DFT results

Calculations on RuCo4Si10 [C2/m, monoclinic] (uniaxial strain ε = +1.5% along [010]) with DFT (r2SCAN) yield a density of states N(E) averaged over approximately E_F ± 0.4 eV of 0.288 states/eV per atom, a total energy per atom referenced to zero strain of 1.910 meV/atom and a σ_uniaxial (tensile > 0) of 3.228 GPa.

With DFT (PBEsol), we obtain for In3SbBi2 [Pmm2, orthorhombic] ((001) plane strained biaxially by -2%) (remark: doubtful) a density of states N(E) averaged over approximately E_F ± 0.4 eV of 0.259 states/eV per atom.